First-principles data

Formula  Space group  System  Method  Result
BiPd3Te2  #194  (10-13) surface plane  r2SCAN+rVV10  surface energy 0.77 J/m²
As4CdIn3Li  #115  -  r2SCAN+rVV10  formation energy -0.40 eV per atom
HgMgP4Sn2  #82  -  r2SCAN+rVV10  magnetic moment 0.00 μB per atom
TiTaVO6  P42nm  -  r²SCAN  density 6.40 g/cm³